First-principles data

Calculations on a vacuum-separated Hf0.5Zr0.5O2 (011) slab containing 5 cation layers and constructed from the monoclinic structure (space group P21/c) (clean surfaces, Hf and Zr occupying alternate lattice planes) with r2SCAN+rVV10 (remark: not checked against measurements) yield an effective coordination number in cation layer 1, counted from the surface with the higher vacuum level of 4.6, an effective coordination number in cation layer 2, counted from the surface with the higher vacuum level of 6.2, an effective coordination number in cation layer 3, counted from the surface with the higher vacuum level of 6.8, an effective coordination number in cation layer 4, counted from the surface with the higher vacuum level of 6.4 and an effective coordination number in cation layer 5, counted from the surface with the higher vacuum level of 5.2.

Calculations on the polar Pca2₁ phase of ZrO2 with 6.25 cat.% Mg and compensating vacancies on 3.12% of O sites ((001) growth plane, 0% biaxial strain, disorder represented by a single quasi-random Zr30Mg2O62 supercell) with r2SCAN+rVV10 (remark: not checked against measurements; the polar phase is strongly distorted) yield a cell parameter a of 5.239 Å, a unit-cell edge b of 5.067 Å and a cell parameter c of 5.093 Å.

Calculations on the ligand transfer O* + SOCl2 → O-SOCl* + Cl*, which hands Cl to a top Ti atom (originally bonded to 5 O) on bare rutile-phase TiO2(110) slab (1.15 nm^2 surface supercell) with r2SCAN+rVV10 (remark: sensitive to the slab's thickness) yield a ZPE(TS) − ZPE(adsorbed state) of -0.02 eV, a ΔZPE of the transition state relative to the separated reactants of 0.01 eV, a zero-point energy contribution to the adsorption energy prior to reaction of 0.03 eV and a zero-point energy correction to the reaction energy, from separated reactants to product of 0.05 eV.

With RPBE on r2SCAN+rVV10 geometries, we obtain for a shorted capacitor of wurtzite GaN (0001) between RhAl(110) electrodes (8 cation planes thick, CsCl-type RhAl strained to fit the film, abrupt single-domain model) (remark: not checked against measurements; the electrode is strained by up to 7.4%) a through-thickness electric field in the film (positive along P, negative against it) of 3.8 MV/cm.

With r2SCAN on r2SCAN+rVV10 geometries, we obtain for an N atom (bonded to O, and to 3 Mo of the surface) of intact adsorbed NO on Mo(110), with half a layer of O in threefold hollows (2×1) (coverage 0.89 per nm²) (remark: a bond of the surface opens) a Bader effective charge of nitrogen in the ground state of -0.60 e, a Bader charge of N with the core hole (hole charge included) of -0.69 e and an increase in the adsorbate's Bader electron population with the core hole (an overestimate of the charge transfer) of 0.91.

Calculations on gaseous S2F2 (name: disulfur difluoride) with r2SCAN-D4//ωB97X-D3(BJ) (remark: this method's mean absolute error is over its lab check's limit) yield an IP_vert of 10.70 eV and an EA (adiabatic) of 1.53 eV.

Calculations on gaseous CoOF (name: fluorooxocobalt) with PBE0-D3(BJ)//ωB97X-D3(BJ) (remark: not checked against measurements; a ground state's spin is unsure) yield an IP_ad of 11.32 eV.

With DFT (r2SCAN), we obtain for a vacancy of Ge in zinc-blende SiGe (F-43m) (an ordered alloy, charge 0, atom: Si with 4 Ge at 2.38 to 2.41 Å, 4.7 Å from the defect) (remark: metastable, as the same atoms form a lower defect) a ground-state partial charge on silicon from Bader analysis of 0.36 e and a change in Si Bader charge relative to the perfect crystal of 0.01 e.